{"formula": "CoNi₂Zn", "sg": "R3̄m, rhombohedral", "case": "(101̄0) facet, t_film = 5.1 Å", "xc": "PBEsol", "density of states within about 0.2 eV of the Fermi energy [states/eV per atom]": 1.229, "spin polarisation in the vicinity of the Fermi level [%]": -61.76, "maximum spin magnetic moment on a single atom [μ_B]": 1.876}
{"formula": "In3Ga2As2Sb3", "sg": "Imm2", "xc": "r2SCAN", "a-axis lattice constant [Å]": 4.392, "lattice parameter b [Å]": 4.395, "lattice parameter c [Å]": 31.05}